First-principles data

CuFeF5 (C2/m) / r2SCAN+U / heat of formation -2.3 eV atom⁻¹
ZnGe(PO₄)₂ (C2/m, No. 12) / HSE06 / mean atomic volume 11 Å^3/atom
KH2PO4 (Fdd2) / DD-r2SCANH / excess of the smallest direct bandgap over the fundamental bandgap at the DD-r2SCANH level 0.02 eV
Mn₂GeRuO₆ (R3̄, No. 148) / r2SCAN+U / mean atomic volume 11 Å^3/atom
VO(OH)₂ (vanadyl hydroxide) (C2/c, No. 15) / r2SCAN+U+rVV10 / mean atomic volume 8 Å^3/atom
Sc₄Ni₂InSi₄ (C2/m, No. 12) / r2SCAN / calculated density 4.81 g/cc / E_compound − E_competing phases -9 meV atom⁻¹ / cohesive energy per atom 5.06 eV atom⁻¹ / density of states at the Fermi level 0.31 per eV per atom
half-Heusler LiMgBi / PBE / mean atomic volume 27 Å^3/atom
Mn₆ZnGaC₂ (Fm3̄m, No. 225) / PBE / maximum magnetic moment on an individual atom 1.97 μ_B / magnetization 0.00 T / abs(P(EF)) 0.0 % / FM stabilisation energy against the most favourable competing order -37 meV per magnetic atom